[SevenNet-0 (machine-learned potential)] Y3Co7Pt2 intermetallic (R-3m): bulk modulus = 123 GPa
[PBEsol] thallium lithium chromium hydride (Tl2LiCrH6) (P-3m1): bulk modulus = 20 GPa